Computed values

Calculations on a Si atom (bonded to 2 H and 2 Cl) of intact adsorbed SiH2Cl2 on amorphous Al2O3 with 7.2 F atoms/nm² (coverage 0.90 per nm²) with HSE06 ΔSCF on r²SCAN+rVV10 geometries (remark: not checked against measurements; one small patch, and a learned potential made the glass; the surface is metastable, as it has a lower form) yield a chemical shift of the silicon 2p3/2 binding energy relative to Si with 2 H and 2 Cl neighbours in SiH2Cl2 vapour of 0.10 eV.

Calculations on a Si atom (in C4H12NSi; bonded to N and 2 C, and to Ti of the surface) of the adsorbed product of the step SiMe2(NMe2)2 → SiMe2(NMe2)* + NMe2* on clean TiN(100) surface (coverage 0.86 per nm²) with PBEsol ΔSCF on r²SCAN+rVV10 geometries (remark: not checked against measurements; the product may have lower forms; the hole is probably overscreened in this small cell) yield a core-level Si 2p3/2 binding-energy shift (relative to Si bonded to 2 N and 2 C in gaseous SiMe2(NMe2)2, after adding the adsorbate-free surface's work function) of -2.94 eV.

With PBEsol ΔSCF on r²SCAN+rVV10 geometries, we obtain for a Si atom (in SiH2; bonded to 2 H, and to O and Si of the surface) of reacted SiH2 (inserted into a surface Si-O bond) on a-SiO2 (4.1 OH/nm²) (coverage 0.69 per nm²) (remark: not checked against measurements; one small patch, and a learned potential made the glass; the surface is metastable, as it has a lower form; other products may be lower) a Si 2p3/2 binding energy shift relative to Si bonded to 2 H in gas-phase SiH2 of -1.42 eV.

With PBEsol ΔSCF on r²SCAN+rVV10 geometries, we obtain for a Si atom (bonded to N and 3 C) of intact adsorbed trimethyl(pyrrolidino)silane on uncovered (0001) face of ruthenium (coverage 0.99 per nm²) (remark: not checked against measurements; the hole is probably overscreened in this small cell) a core-level Si 2p3/2 binding-energy shift (relative to Si bonded to N and 3 C in gaseous SiMe3(NC4H8), after adding the adsorbate-free surface's work function) of 0.43 eV.